Simulation summary

Within HSE06 on r2SCAN geometries, an O atom (bonded to 3 In; 3.31 Å from the defect) at an O vacancy (charge 0; the missing O was bonded to 1 In and 2 Ga; nearest metals Ga at 1.5 Å, In at 2.1 Å, Ga at 2.1 Å, In at 3.0 Å and In at 3.5 Å) in a-In-Ga-O (cation ratio In:Ga = 2:1) (remark: such values missed their lab check; a learned potential made the glass) is found to have a nuclear quadrupole coupling constant C_Q of ¹⁷O of 4.34 MHz. An O atom (bonded to 1 In, 1 Ga and 1 Zn; 3.25 Å from the defect) at an O vacancy with one H 2.6 Å away (charge -1; as H on metal; the missing O was bonded to 3 In; the metals nearest to the vacant site are In at 1.5 Å, In at 2.0 Å, In at 2.3 Å, Ga at 3.1 Å and Zn at 3.2 Å) in amorphous In-Ga-Zn-O (In:Ga:Zn = 2:3:1) was studied in HSE06 on r2SCAN geometries (remark: such values missed their lab check; a learned potential made the glass; metals trap two of the electrons, and in HSE06 such forms are almost never as stable as charge +1), where its nuclear quadrupole coupling constant C_Q of ¹⁷O equals 5.84 MHz. Within r2SCAN meta-GGA, an O atom (bonded to 2 Ga and 1 Zn; 2.74 Å from the defect) at an O vacancy (charge +2; the missing O was bonded to 2 Ga and 1 Zn; nearest metals Ga at 1.6 Å, Ga at 2.4 Å, Zn at 2.8 Å, Ga at 3.4 Å and Ga at 3.6 Å) in a-Ga-Zn-O (cation ratio Ga:Zn = 5:1) (remark: such values missed their lab check; a learned potential made the glass) is found to have a nuclear quadrupole coupling constant C_Q of ¹⁷O of 5.69 MHz and an EFG asymmetry parameter η of 0.30. Within HSE06 on r2SCAN geometries, an O atom (bonded to 2 In, 1 Ga and 1 Zn; 2.74 Å from the defect) at an O vacancy holding one H (charge -1; as H on metal; the missing O was bonded to 1 In, 1 Ga and 1 Zn; nearest metals Ga at 1.6 Å, In at 1.9 Å, Zn at 1.9 Å, Ga at 3.2 Å and In at 3.5 Å) in InGaZnO<sub>4</sub> (amorphous, quench rate = 3 K/ps) (remark: such values missed their lab check; a learned potential made the glass; metals trap two of the electrons, and in HSE06 such forms are almost never as stable as charge +1; includes a lasting rearrangement of the glass) is found to have a nuclear quadrupole coupling constant C_Q of ¹⁷O of 2.48 MHz. Within HSE06 on r2SCAN geometries, an O atom (bonded to 1 In and 2 Ga; 3.37 Å from the defect) at an O vacancy holding two H (charge 0; as two H on metals; the missing O was bonded to 3 Ga; nearest metals Ga at 2.0 Å, Ga at 2.1 Å, Ga at 2.5 Å, Ga at 3.4 Å and In at 3.5 Å) in a-In-Ga-O (cation ratio In:Ga = 1:5) (remark: such values missed their lab check; a learned potential made the glass) is found to have a nuclear quadrupole coupling constant C_Q of ¹⁷O of 6.14 MHz. Within HSE06 on r2SCAN geometries, an O atom (bonded to 3 Ga and 1 Zn; 2.94 Å from the defect) at an O vacancy holding one H (charge +1; as H on metal; the missing O was bonded to 2 Ga; nearest metals Ga at 1.8 Å, Ga at 2.4 Å, Zn at 2.7 Å, Ga at 2.9 Å and Zn at 3.0 Å) in amorphous In-Ga-Zn oxide (In:Ga:Zn = 1:4:1) (remark: such values missed their lab check; a learned potential made the glass) is found to have a nuclear quadrupole coupling constant C_Q of ¹⁷O of -2.97 MHz. Within LAK on r2SCAN geometries, an O atom (bonded to 2 Ga and 1 Zn at 1.82 to 1.93 Å) in a-Ga-Zn-O (cation ratio Ga:Zn = 2:1) (sample 5, generated by quenching, no defect introduced) (remark: such values missed their lab check; a learned potential made the glass) is found to have a nuclear quadrupole coupling constant C_Q of ¹⁷O of 4.88 MHz. Within r2SCAN with semicore states, an O atom (bonded to 3 In and 1 Zn at 1.94 to 2.33 Å) in a-In-Zn-O (cation ratio In:Zn = 2:1) (sample 3, generated by quenching, no defect introduced) (remark: such values missed their lab check; a learned potential made the glass; the sign means little, as η is near 1) is found to have a nuclear quadrupole coupling constant C_Q of ¹⁷O of 2.11 MHz. An O atom (bonded to 2 Ga and 1 Zn; 3.71 Å from the defect) at interstitial H (charge -1; as a hydroxyl; nearest metals Zn at 2.2 Å, Zn at 2.3 Å, Ga at 2.4 Å, Ga at 2.5 Å and Zn at 2.6 Å) in amorphous Ga-Zn oxide (Ga:Zn = 1:1) was studied in LAK on r2SCAN geometries (remark: such values missed their lab check; a learned potential made the glass; metals trap two of the electrons; includes a lasting rearrangement of the glass), where its nuclear quadrupole coupling constant C_Q of ¹⁷O equals 5.80 MHz. Within r2SCAN with semicore states, an O atom (bonded to 2 Ga and 2 Zn at 1.81 to 2.20 Å) in amorphous In-Ga-Zn oxide (In:Ga:Zn = 2:1:3) (defect-free, quenched sample 4) (remark: such values missed their lab check; a learned potential made the glass) is found to have a nuclear quadrupole coupling constant C_Q of ¹⁷O of 3.74 MHz. An O atom (bonded to 3 In and 1 Zn; 3.33 Å from the defect) at an O vacancy (charge +2; the missing O was bonded to 3 In; nearest metals In at 2.5 Å, In at 2.6 Å, In at 2.6 Å, In at 3.4 Å and In at 3.4 Å) in amorphous In-Zn oxide (In:Zn = 5:1) was studied in LAK on r2SCAN geometries (remark: such values missed their lab check; a learned potential made the glass), where its nuclear quadrupole coupling constant C_Q of ¹⁷O equals -2.20 MHz. An O atom (bonded to 2 In and 1 Ga; 2.80 Å from the defect) at interstitial H (charge +1; as a hydroxyl; nearest metals In at 2.6 Å, In at 2.6 Å, Ga at 2.6 Å, Ga at 2.7 Å and In at 3.0 Å) in amorphous In-Ga-Zn-O (In:Ga:Zn = 3:2:1) was studied in HSE06 on r2SCAN geometries (remark: such values missed their lab check; a learned potential made the glass), where its nuclear quadrupole coupling constant C_Q of ¹⁷O equals 5.52 MHz.